[r2SCAN meta-GGA] NaCuP6O16 [#12]: energy of formation = -2.09 eV/atom
[r2SCAN meta-GGA] TiTa3Nb2Ge3 [R3]: energy of formation = 0.00 eV/atom
[HSE06 hybrid DFT] Ni4CuSe8 [#216] (remark: doubtful: it includes the strain energy of another functional's geometry): energy of formation = -0.31 eV/atom
[HSE06 hybrid DFT] TaNbP2 [Pc]: energy of formation = -1.15 eV/atom
[rev-vdW-DF2] Nb7S12 [#12], atomically thin sheet, 1L nanosheet: energy of formation = -1.24 eV/atom
[DFT-LDA] CdHgO2 [#59]: energy of formation = -1.17 eV/atom
[r2SCAN meta-GGA] Pb5S3SeTe [Imm2]: energy of formation = -0.63 eV/atom
[r2SCAN meta-GGA] NbPd7 [#139]: energy of formation = -0.30 eV/atom